* Pt3AuSb8 [R-3], Si substituting for Sb (next to 1 Au, 2 Pt and 1 Sb), 1 in 16: OFR2 (remark: doubtful: it includes the strain energy of another functional's geometry) substitution energy E$_{sub}$ 0.2 eV
* Zr4CoCu3 [Pmm2]: r²SCAN average DOS within approximately ±0.4 eV of the Fermi level 0.932 states/eV per atom
* monoclinic In$_{2}$Ba$_{3}$P$_{4}$ [C2/m]: r²SCAN mass density 4.711 g/cm3, average nearest-neighbor distance 2.759 angstrom, cell parameter a 14.78 angstrom, b-axis length 4.379 angstrom, cell parameter along the c axis 10.09 angstrom, β angle of the conventional unit cell 124.2 °
* MnSnAgTe$_{3}$, thin (001)-oriented layer, around 9 Å in thickness, indices relative to the ordered structure's axes, outermost Te exchanged for Se: MS-B86bl highest spin moment of any atom 4.020 μ_B
* tetragonal Pd$_{7}$V [I4/mmm]: MEAM (force field) elastic modulus C$_{44}$ 80.97 GPa, Voigt-Reuss-Hill Poisson ratio ν$_{VRH}$ 0.374, polycrystalline longitudinal sound velocity 5.014 km s⁻¹, polycrystalline transverse sound velocity 2.246 km s⁻¹, Debye temperature from elastic constants 308.6 K
* rhombohedral Sn$_{6}$CuCo(10$\bar{1}$0) [R$\bar{3}$], 8.8 Å slab: r²SCAN average DOS within approximately ±0.2 eV of the Fermi level 0.480 states/eV per atom
* tetragonal InPd$_{14}$Mg [P4/mmm], V$_{Pd}^{×}$ (site 4 of 5), 32-atom supercell, referenced to the pure elements: SevenNet-0 (machine-learned potential) ΔE$_{f}$ 0.9 eV
* rhombohedral NiGeO$_{3}$(0001) [R$\bar{3}$], 13.6 Å slab: GGA-PBEsol highest spin moment of any atom 1.572 μ_B
* orthorhombic VHf$_{3}$N [Cmcm]: SevenNet-0 (machine-learned potential) V/N 17 Å3/atom
* rhombohedral Sc$_{2}$PTe$_{2}$ [R$\bar{3}$m], ultrathin sheet, 1-layer slab: r2SCAN+SOC workfunction 5.6 eV
* FeCu4Se4 [I-42m]: r²SCAN formation energy per atom -0.3 eV atom⁻¹
* Cu5AlP [P4/mmm], neutral Al vacancy, 28-atom cell: r²SCAN avg. 1NN radial relaxation around the defect (+ outward, − inward) 0.024 angstrom, largest displacement magnitude among host-lattice atoms 0.062 angstrom
* tetragonal VTiAs(101) [P4/nmm], 9.5 Å slab: SOGGA (remark: doubtful: it includes the strain energy of another functional's geometry) surface energy per unit area 2.6 J m⁻²
* Pt3Zn2, (0001) film, about 11 Å thick ({111} on the underlying cubic axes): GGA-PBEsol average DOS within approximately ±0.2 eV of the Fermi level 0.500 states/eV per atom
* monoclinic Al$_{4}$GaIn$_{3}$As$_{8}$ [Cm], B$_{In}$ (site 3 of 3), on 1 of 6 sublattice sites: r²SCAN cell parameter a 26.64 angstrom, b-axis length 4.071 angstrom, cell parameter along the c axis 7.052 angstrom, avg. dopant–NN distance (4 neighbors) 2.200 angstrom, volumetric strain based on volume per atom -4.026 %
* Pb3O4 [Pbam], Ru substituting for Pb (site 2 of 2), 1 in 12: r²SCAN substitution energy E$_{sub}$ 2.3 eV